When BiClZn [Cmcm] is calculated with rVV10 (remark: without LO-TO splitting), the top zone-centre optical mode is 202 1/cm.
When LaPdZn2Si [Imm2] is calculated with HSE06, the mean density of states in a window of roughly ±0.2 eV centred on EF is 0.373 states/eV per atom.
We ran PBEsol on CNNb2W2 [P3m1] and found that its lowest zone-centre optic mode frequency (negative when imaginary) is 70.59 1/cm.
When Fe2NiPd [Cmmm] is calculated with EAM (force field) (remark: without LO-TO splitting), the top zone-centre optical mode is 269 1/cm.
We ran LDA on Cl3K2Tl [Immm] and found that its electron effective mass m* is 0.61 m_0.
When Ag3AlGa2O6 [C2/m] (constrained to the Na3AlGa2O6 lattice) is calculated with CAM-B3LYP, the calculated bandgap energy is 5.04 eV.
When PtTa2 [I4/mcm] is calculated with HSE12, the calculated bandgap energy is 0.00 eV.
When Rb2NaCaF6 [Fm-3m] (at 3 GPa) is calculated with SCAN+rVV10, the atomic volume is 15.9 Å3/atom.
We ran PBEsol on CrNi8V [P4/m] (-2.4% isotropic strain within the (001) plane) and found that its atomic volume is 10.3 Å3/atom.
We ran PBEsol on SrZn2Si2N [Fmmm] and found that its mean density of states in a window of roughly ±0.4 eV centred on EF is 0.206 states/eV per atom and its Γ-point frequency of the computational cell's topmost phonon branch is 1031 1/cm.
We ran HSE06 on SrSnN2 [I-42d] and found that its E_form is -0.32 eV/atom.
We ran r²SCAN on As2CaMgNa2 [P-4m2] and found that its calculated bandgap energy is 1.49 eV.